DFT results

* CoSe2Zr6 [P31m, trigonal], neutral interstitial Se, 27-atom cell: DFT-HSE06 density of states within about 0.4 eV of the Fermi energy 0.527 states/eV per atom
* SrCaCu4Al6 [P6/mmm]: PBEsol+D3(BJ) (remark: doubtful) density of states within about 0.4 eV of the Fermi energy 0.321 states/eV per atom
* AgMo7 [P4/mmm, tetragonal], neutral Mo-on-Ag antisite defect, 32-atom cell: DFT-PBEsol density of states within about 0.4 eV of the Fermi energy 0.768 states/eV per atom
* MoPd3Pt3 [P63/m, hexagonal]: vdW-DF3-opt2 density of states within about 0.4 eV of the Fermi energy 0.919 states/eV per atom
* BaGe4Pd6 [P-6m2, hexagonal], Si incorporated on the Ge sublattice (9-fold site), 1 in 12: DFT-r2SCAN density of states within about 0.4 eV of the Fermi energy 0.413 states/eV per atom
* AgCu8Pt3 [Pmmm, orthorhombic]: r2SCAN+rVV10 density of states within about 0.4 eV of the Fermi energy 0.414 states/eV per atom
* Co2GaV [Fm-3m, cubic], Ir incorporated on the Co sublattice, 25% Ir: OFR2 density of states within about 0.4 eV of the Fermi energy 0.491 states/eV per atom, cell spin magnetic moment 4 μB, maximum site-projected spin moment 1.231 μB
* MgZr3 [Fmmm, orthorhombic]: OFR2 density of states within about 0.4 eV of the Fermi energy 0.983 states/eV per atom